Calculated properties

| formula | symmetry | system | theory | remark | result |
|---|---|---|---|---|---|
| Pd$_{2}$Si | P$\bar{6}$2m | Au incorporated on the Pd sublattice, most stable of the symmetry-inequivalent sites | RPBE on r²SCAN geometries | not checked against measurements | solution energy (against bulk Au and bulk Pd) 0.89 eV |
| gas-phase dissociative ionization e⁻ + Cu(acac)(PMe3) → Cu(acac) + PMe3⁺ + 2 e⁻ | - | acac: acetylacetonato | PBE0-D3(BJ)//ωB97X-D3(BJ) | not checked against measurements | thermochemical threshold energy at 0 K 9.45 eV |
| gaseous Nb(C11H19N2)3Cl2 (C11H19N2 has SMILES CC(C)(C)c1cc(C(C)(C)C)[n-]n1) | - | from the solid, SG P21/c, 4 formula units in the primitive cell | rev-vdW-DF2 | - | dipole moment 1.54 D; mean Nb-Cl bond length 2.430 Å; mean Nb-N bond length 2.121 Å |
| [WO$_{2}$(C$_{2}$H$_{4}$NO$_{2}$)(C$_{2}$H$_{5}$NO$_{2}$)(OH)] = [WO$_{3}$(C$_{2}$H$_{4}$NO$_{2}$)(C$_{2}$H$_{5}$NO$_{2}$)]⁻ + H⁺ in aqueous solution | - | ligand, in any protonation state: glycinate | r²SCAN-D4/SMD//B3LYP-D4 with 12 explicit outer waters | the same calculation in ωB97M-V/SMD missed its lab check; the method's mean absolute error on like measurements is 2.6 log units | pKa at 25 °C -1.3 |
| WCl$_{5}$ on a Ge(100)-(2×1) slab whose dimer atoms each carry one H | - | non-dissociative adsorption, θ = 0.78 nm⁻² | r²SCAN+rVV10 | - | shortest bond from adsorbate W to surface H 1.90 Å; largest change in W-Cl bond length on adsorption 0.051 Å |
| monoclinic HfO$_{2}$ | P2$_{1}$/c | Zr incorporated on the Hf sublattice adjacent to an O vacancy, charge +1, spin 1/2, on the O site with 3 Hf at a mean 2.08 Å, about C1 symmetry, nucleus: Zr with 6 O at 2.03 to 2.24 Å, part of the defect and with the most spin | r²SCAN on HSE06 geometries | the isotropic part is numerically unsure by about 3 MHz; the isotropic part lacks core polarization; in a test radical the isotropic part was over 25% off the all-electron value | isotropic ⁹¹Zr hyperfine coupling a -85.2 MHz |
| amorphous oxide with a metal composition of In:Ga:Zn = 2:3:1 | - | In atom (bonded to 6 O; 3.72 Å from the defect) at an O vacancy holding one H (charge +1; as H on metal; the missing O was bonded to 2 In and 2 Ga; nearest metals Ga at 1.9 Å, In at 2.3 Å, Ga at 2.5 Å, In at 2.8 Å and Ga at 3.6 Å) | HSE06 on r²SCAN geometries | such values missed their lab check, which had only other elements; a learned potential made the glass | quadrupole coupling C_Q of ¹¹⁵In -279 MHz |
| O-Hf3 dangling bond near the amorphous-HfO$_{2}$/monolayer-MoS$_{2}$ heterointerface | - | 1.4 Å into the amorphous HfO2 from interface 2, total charge 0, reaction: O-H + H′2 → O-H′ + HH′ | HISS + transition-state theory with a kT/h prefactor | one path at one site in one model; more than one step, with one saddle converged; not checked against measurements | log10 of the zero-point-corrected forward rate per second (at 125 °C) -0.6; log10 of the zero-point-corrected forward rate per second (at 400 °C) 5.2; log10 of the zero-point-corrected reverse rate per second (at 125 °C) -0.6; log10 of the zero-point-corrected reverse rate per second (at 400 °C) 5.2 |
| the aqueous reaction H3PO4 + Ge(OH)(GeH3)2(OGeH3) → P(O)(OH)2(OGe(OH)(GeH3)2) + GeH3(OH) | - | undissociated molecules at 1 mol/L in pure water, no explicit solvent | PBE0-D3(BJ)/SMD//B3LYP-D4 | checked against only a few measurements | Gibbs energy of reaction at 25 °C -19.1 kJ/mol |
| interstitial O near the a-Al$_{2}$O$_{3}$/a-InGaZnO$_{4}$ interface | - | 1.5 Å into the amorphous InGaZnO4 from interface 2, bonded to 1 In + 2 O at charge +2, bonded to 1 Al + 1 Ga + 1 In + 1 Zn at charge -2 | HSE06 | one site in one model; a metastable level; this method missed its lab check | transition level above valence band of amorphous InGaZnO4 (+1/0) 1.60 eV; transition level below conduction band of amorphous InGaZnO4 (+1/0) 1.02 eV; transition level above valence band of amorphous Al2O3 (+1/0) 1.49 eV; transition level below conduction band of amorphous Al2O3 (+1/0) 3.95 eV |
| layered hexagonal phase of AlN containing zinc at 16.7% and hafnium at 16.7% of the cation sites, constrained to stay flat | - | in-plane lattice fixed to that of wurtzite (0001) at 0% biaxial strain, one Al$_{32}$Zn$_{8}$Hf$_{8}$N$_{48}$ special quasirandom structure | r²SCAN+rVV10 | not checked against measurements | energy relative to the wurtzite film 316.3 meV per formula unit |
| Fe(CO)$_{3}$⁻ formation by DEA to Fe(CO)$_{3}$·THF with loss of THF in the gas phase | - | thf: tetrahydrofuran | ωB97M-V//ωB97X-D3(BJ) | not checked against measurements; a ground state's spin is unsure | thermochemical threshold energy at 0 K -0.35 eV |
| fluorinated rutile SnO2(110), with 9.3 F per nm² | - | ligand transfer F* + Hacac → acac* + HF, which hands acac to a top Sn atom (originally bonded to 5 O and 1 F), 1.29 nm² cell | RPBE//r²SCAN+rVV10 | not checked against measurements; sensitive to the slab's thickness | reaction energy (from the separated reactants to the separated products, in the surface's lowest form found) 1.17 eV |
| additional W atom in F-doped silica glass (SiOF) with 7% F | - | q = +1, average of the lowest-energy sites of the cells | r2SCAN | the glass is a bond-switching model | Bader charge of W 1.44 e; net spin moment 3 μB |
| BAs (F-43m) with Ge on 6.25% of the B sites (2.3×10²¹ cm⁻³) | - | periodic array of neutral dopants, at the undoped r2SCAN lattice, no spin-orbit coupling | TASK on r²SCAN geometries | the same calculation in HSE06 missed its lab check | calculated change in the band gap (undoped host with as many electrons in jellium) -0.040 eV; optical effective mass (undoped host with as many electrons in jellium) 0.386 m_e; unscreened plasma energy (undoped host with as many electrons in jellium) 2.85 eV |
| the reaction Al(C2H5)3* → Al(C2H5)2* + C2H5* on Al/Ir-terminated IrAl(110) precovered with 2.9 PF3 per nm² | - | 1.02 nm² cell | RPBE//rev-vdW-DF2 | the barrier may be far too high, as the path may not begin at the reactant's lowest pose; the saddle has no imaginary mode on a rigid slab | energy of the transition state relative to the gas-phase reactant 1.38 eV |
| the gas-phase protolysis Hf(CH3O)3(OH) + H2O → Hf(CH3O)2(OH)2 + CH3OH | - | - | transition-state theory with Eckart tunneling on ωB97M-V//ωB97X-D3(BJ) | this method missed its lab check on rates; overstated, as the saddle lies below the reactants | log10 of the reaction probability per collision (100 °C, high-pressure limit) -3.4; log10 of the reaction probability per collision (200 °C, high-pressure limit) -3.6; log10 of the reaction probability per collision (300 °C, high-pressure limit) -3.7; log10 of the reaction probability per collision (400 °C, high-pressure limit) -3.8 |
| amorphous-phase In$_{2}$O$_{3}$ | - | In atom (with a share of the trapped electrons; neighbours O at 2.09, 2.09, 2.14 and 2.63 Å; nearest metal In at 2.88 Å; 2.19 Å from the defect) at an O vacancy (charge 0; the missing O was bonded to 4 In; nearest metals In at 1.7 Å, In at 2.2 Å, In at 2.3 Å, In at 2.6 Å and In at 3.8 Å) | LAK on r²SCAN geometries | such values missed their lab check, which had only other elements; a learned potential made the glass; it may ionize in a larger cell; includes a lasting rearrangement of the glass | quadrupole coupling C_Q of ¹¹⁵In 228 MHz; field-gradient asymmetry η 0.65 |
| one Rh_Si substitutional defect at 0.3 Å depth under the C49-TiSi$_{2}$(021) surface with Si termination | - | axes a < c < b | r²SCAN+rVV10 on rescaled rev-vdW-DF2 geometries | the same calculation in rev-vdW-DF2 missed its lab check on pure metals; the real surface would probably be partly covered by its own adatoms | substitution energy (Rh taken from solid Rh, Si returned to solid Si) -0.19 eV; segregation energy (from the like site 5.1 Å deep, negative if this site is favored) -0.22 eV |
| Cu(P(CH3)3)(acac) adsorbed on Al-terminated θ-CuAl2(001) precovered with 5.5 CH3 per nm² | - | 1.83 nm² cell, acac: acetylacetonate | rev-vdW-DF2 | this method missed its lab check on clean surfaces; the surface itself rearranges; the layer rearranges into a higher form than its reference, and a lower one may exist; it may split as it lands | adsorption energy (negative if bound) -2.88 eV |
| interstitial H in amorphous In-Ti-O with an In/Ti atomic ratio of 5/1 | - | - | HSE06 (relaxed in HSE06) | a learned potential made the glass; not checked against measurements; some of its traps are shallow in r2SCAN, and may ionise in a larger cell | standard deviation over sites of the energy as a hydroxyl beside two trapped electrons less that as a hydride (charge -1) 0.40 eV |
| 2H-MoS$_{2}$ (space group P63/mmc) with C replacing 2.08% of the S atoms (7.7×10²⁰ cm⁻³) | - | periodically doped bulk layered solid, neutral dopants, cell held at the pristine r2SCAN+rVV10 size and shape, no spin-orbit interaction | LAK on r²SCAN+rVV10 geometries | not checked against measurements; the valence band edge is ill-defined | calculated mean energy of the impurity band in the gap (above the valence band edge) 0.48 eV; calculated bottom of the impurity band in the gap (above the valence band edge) 0.44 eV; calculated top of the impurity band in the gap (above the valence band edge) 0.55 eV; filling of the impurity band in the gap 0.0 %; share on C of the impurity band in the gap 19 %; share on C's neighbors of the impurity band in the gap 13 % |
| O-covered Nb(110) at a coverage of 9.8 O atoms/nm², starting from the clean surface | - | reaction H2O(g) → O(surface) + H2(g), 0.92 nm² surface cell | rev-vdW-DF2//r²SCAN+rVV10 | r2SCAN+rVV10 missed its lab check | mean reaction energy (from zero up to this coverage) -2.31 eV |
| reaction of the F⁻ anion with SiF$_{3}$–Ge(SiH$_{3}$)$_{3}$ (model compound for SiGe) that cleaves the Si–Ge linkage in water | - | microsolvated by 3 extra waters, 1 mol/L etchant, associative route | PBE0-D3(BJ)/SMD//B3LYP-D4 | this method missed its lab check; the change with temperature is unreliable; rough, as its top isn't a saddle; ωB97M-V's barriers for Ge and SiGe are far above those from measured etch rates | log10 of the Eyring rate per bond in s⁻¹ (80 °C, 1 mol/L of etchant) 6.3 |